Calculated properties

Q: What does HSE06 give for Ti2TaNb2O19P3 in P1?
A: The calculated lowest direct bandgap is 3.68 eV.

Task: estimate the r2SCAN result for the (021) surface of Zr6Ni7Sn6 in C222.
Answer: surface formation energy 1.93 J m⁻²

Q: What does r2SCAN give for Pt6Zr3ScY6 in P312 (remark: the magnetic order is undecided)?
A: The maximum local magnetic moment is 0.26 Bohr magnetons, the volume magnetization μ0M is 0.00 T, the magnitude of the spin polarization at the Fermi level is 0.00 % and the magnetic energy difference ΔE = E_other − EFM (lowest-energy other order) is -3 meV per magnetic atom.

Q: What does r2SCAN+rVV10 give for Li2C7O3 in P-3c1?
A: The crystallographic density Dx is 2.21 g/cm3, the ΔE vs. competing phases is 174 meV/atom and the cohesive energy is 6.33 eV per atom.